When tetragonal ScHfBi (I4/mmm, No. 139) is calculated with r²SCAN, the σ_abs/V for a small spherical nanoparticle in water at λ = 400–700 nm is 15 μm²/μm³ and the σ_abs/V for a small spherical nanoparticle in water at λ = 700–1350 nm is 7.5 μm²/μm³.
When orthorhombic CaRu₂GeC (Cmcm, No. 63) is calculated with r²SCAN, the σ_abs/V for a small spherical nanoparticle in water at λ = 400–700 nm is 18 μm²/μm³ and the σ_abs/V for a small spherical nanoparticle in water at λ = 700–1350 nm is 7.1 μm²/μm³.
We ran r²SCAN+rVV10 on rhombohedral Ge₂Se₃ (R3̄m, No. 166) and found that its σ_abs/V for a small spherical nanoparticle in water at λ = 400–700 nm is 8.6 μm²/μm³ and its σ_abs/V for a small spherical nanoparticle in water at λ = 700–1350 nm is 9.7 μm²/μm³.
We ran r²SCAN on monoclinic Rh₃SiB (P2₁/m, No. 11) and found that its σ_abs/V for a small spherical nanoparticle in water at λ = 400–700 nm is 14 μm²/μm³ and its σ_abs/V for a small spherical nanoparticle in water at λ = 700–1350 nm is 5.8 μm²/μm³.
We ran r²SCAN on tetragonal Sr₂Pd₄As₃P (P4̄m2, No. 115) and found that its σ_abs/V for a small spherical nanoparticle in water at λ = 400–700 nm is 34 μm²/μm³ and its σ_abs/V for a small spherical nanoparticle in water at λ = 700–1350 nm is 5.2 μm²/μm³.
We ran r²SCAN on tetragonal La₂Ir₄AgGe₃ (P4̄m2, No. 115) and found that its σ_abs/V for a small spherical nanoparticle in water at λ = 400–700 nm is 14 μm²/μm³ and its σ_abs/V for a small spherical nanoparticle in water at λ = 700–1350 nm is 4.6 μm²/μm³.
When YAu6In (Pmm2) is calculated with r²SCAN, the σ_abs/V for a small spherical nanoparticle in water at λ = 400–700 nm is 20 μm²/μm³ and the σ_abs/V for a small spherical nanoparticle in water at λ = 700–1350 nm is 3.5 μm²/μm³.
When monoclinic Y₃Mg₄S₈ (C2/m, No. 12) is calculated with r²SCAN, the σ_abs/V for a small spherical nanoparticle in water at λ = 400–700 nm is 1.5 μm²/μm³ and the σ_abs/V for a small spherical nanoparticle in water at λ = 700–1350 nm is 11 μm²/μm³.